First-principles data

hybrid DFT (HSE06) predicts that spinel WNa2O4 has a calculated bandgap energy of 6.71 eV.
r²SCAN, at 300 K with vibrations predicts that ZnNi2Si2 (P-3m1) has a r2SCAN volume at 300 K including vibrational effects of 12.62 Å³/atom.